| crystal | functional | remark | hopping rate per path in the easiest direction at 25 °C [s⁻¹] | hopping rate per path in the easiest direction at 100 °C [s⁻¹] | hopping rate per path in the easiest direction at 250 °C [s⁻¹] | hopping rate per path in the easiest direction at 400 °C [s⁻¹] |
|---|---|---|---|---|---|---|
| Co/Cu(100) (single Co adatom, 0.25 ML Cl) | transition-state theory on r2SCAN+rVV10 | not checked against measurements; the added element's arrangement is assumed; the prefactor is assumed, and may be tenfold off | 1.6e+07 | 2.6e+08 | 7.1e+09 | 4.7e+10 |
| single copper adatom on Al(111) whose surface layer is a quarter Si | transition-state theory on RPBE with r2SCAN+rVV10's prefactor | not checked against measurements; the adatom is metastable, as it's lower once it enters or rearranges the surface; it's partly embedded in the top layer; the added element's arrangement is assumed | 6.1e+06 | 9.2e+07 | 2e+09 | 1.1e+10 |